Calculated properties

- PaLiCs2Se4 in P2/m: r²SCAN+rVV10 shortest Pa–Se bond length 2.69 Å, shortest Li–Se bond length 2.83 Å, shortest Cs–Se bond length 3.52 Å
- TaBaF7 in P21/c: r2SCAN meta-GGA shortest Ta–F bond length 1.89 Å, shortest Ba–F bond length 2.58 Å
- RuBa3KO6 in R-3c: r2SCAN meta-GGA shortest Ru–O bond length 2.00 Å, shortest K–O bond length 2.61 Å, shortest Ba–O bond length 2.72 Å
- Sc5Ga2Ge in I4/mcm: r2SCAN meta-GGA shortest Ga–Ga bond length 2.65 Å, shortest Sc–Ga bond length 2.81 Å, shortest Sc–Ge bond length 2.98 Å
- PdLa5Se8 in I-4: r²SCAN+rVV10 shortest Pd–Se bond length 2.79 Å, shortest La–Se bond length 2.97 Å
- CuH10C10P2O2I in C2: r²SCAN+rVV10 shortest H–O bond length 0.98 Å, shortest H–C bond length 1.08 Å, shortest C–O bond length 1.36 Å, shortest C–P bond length 1.72 Å, shortest Cu–P bond length 2.18 Å, shortest Cu–I bond length 2.65 Å
- CeNa3F7 in Cm: r2SCAN meta-GGA shortest Ce–F bond length 2.18 Å, shortest Na–F bond length 2.27 Å
- TaTi3Hf in P-1: r2SCAN meta-GGA shortest Ta–Ta bond length 2.71 Å, shortest Ti–Ti bond length 2.74 Å, shortest Hf–Ti bond length 2.89 Å
- Fe7Si2O12 in C2/c: r²SCAN+U shortest Si–O bond length 1.65 Å, shortest Fe–O bond length 1.88 Å
- TaK2PN4 in I-4: r2SCAN meta-GGA shortest P–N bond length 1.63 Å, shortest Ta–N bond length 1.92 Å, shortest K–N bond length 2.93 Å
- C20H32Ag2N6O6P2 in P-1: r²SCAN+rVV10 shortest O–H bond length 0.98 Å, shortest C–H bond length 1.08 Å, shortest C–O bond length 1.25 Å, shortest C–C bond length 1.39 Å, shortest C–N bond length 1.45 Å, shortest C–P bond length 1.85 Å
- Li3FeHP2O8 in P-1: r²SCAN+U shortest H–O bond length 1.20 Å, shortest P–O bond length 1.53 Å, shortest Li–O bond length 1.94 Å, shortest Fe–O bond length 2.04 Å
- PdFeSc2 in P4/mmm: r2SCAN meta-GGA shortest Sc–Fe bond length 2.77 Å, shortest Sc–Pd bond length 2.85 Å
- BiGa2Mg in P4/mmm: r2SCAN meta-GGA shortest Ga–Ga bond length 3.03 Å, shortest Mg–Bi bond length 3.03 Å
- Mg2LaH7 in P41212: r2SCAN meta-GGA shortest Mg–H bond length 1.91 Å, shortest La–H bond length 2.37 Å
- Ag4Pt in R-3m: r2SCAN meta-GGA shortest Ag–Ag bond length 2.85 Å, shortest Pt–Pt bond length 2.85 Å
- C8H5F3N2 in P32: r²SCAN+rVV10 shortest H–N bond length 1.03 Å, shortest C–H bond length 1.08 Å, shortest C–N bond length 1.33 Å, shortest C–F bond length 1.34 Å, shortest C–C bond length 1.38 Å
- lutetium tungstate in Pbcn: r2SCAN meta-GGA shortest W–O bond length 1.77 Å, shortest Lu–O bond length 2.18 Å
- CsRbMnCl4 in P21/m: r²SCAN+U+rVV10 shortest Mn–Cl bond length 2.33 Å, shortest Rb–Cl bond length 3.26 Å, shortest Cs–Cl bond length 3.43 Å
- Ga5Cu2Sc4 in P2/m: r2SCAN meta-GGA shortest Cu–Cu bond length 2.45 Å, shortest Cu–Ga bond length 2.55 Å, shortest Ga–Ga bond length 2.67 Å, shortest Sc–Cu bond length 2.75 Å
- C9H13Ga in P-1: r²SCAN+rVV10 shortest C–H bond length 1.09 Å, shortest C–C bond length 1.39 Å, shortest Ga–C bond length 1.96 Å
- GaCaBa in P4/nmm: r2SCAN meta-GGA shortest Ca–Ga bond length 3.16 Å, shortest Ba–Ga bond length 3.43 Å
- Ho2PmLi3Te6 in C2/m: r²SCAN+rVV10 shortest Li–Te bond length 2.98 Å, shortest Ho–Te bond length 3.06 Å, shortest Pm–Te bond length 3.13 Å
- RhK2Br5 in Cmcm: r²SCAN+rVV10 shortest Rh–Br bond length 2.50 Å, shortest K–Br bond length 3.31 Å
- rubidium germanium iodide in Pnma: r²SCAN+rVV10 shortest Ge–I bond length 2.83 Å, shortest Rb–I bond length 3.70 Å
- AlNi3Fe2 in Cmmm: r2SCAN meta-GGA shortest Fe–Ni bond length 2.47 Å, shortest Ni–Al bond length 2.47 Å
- CaCuP2O7 in P-1: r²SCAN+U shortest P–O bond length 1.50 Å, shortest Cu–O bond length 1.96 Å, shortest Ca–O bond length 2.25 Å
- UTlKI6 in P-31c: r²SCAN+U shortest U–I bond length 3.03 Å, shortest Tl–I bond length 3.48 Å, shortest K–I bond length 3.56 Å
- AgPS2 in R-3: r2SCAN meta-GGA shortest P–S bond length 2.10 Å, shortest Ag–S bond length 2.61 Å
- VIn2F4 in I4/mmm: r²SCAN+U shortest V–F bond length 2.07 Å, shortest In–F bond length 2.72 Å
- InAg3Sr2Ge4 in P-4m2: r2SCAN meta-GGA shortest Ag–Ge bond length 2.57 Å, shortest In–Ge bond length 2.76 Å, shortest Sr–Ag bond length 3.35 Å
- Ba8Pd5Pt in I-4: r2SCAN meta-GGA shortest Ba–Pt bond length 3.15 Å, shortest Ba–Pd bond length 3.17 Å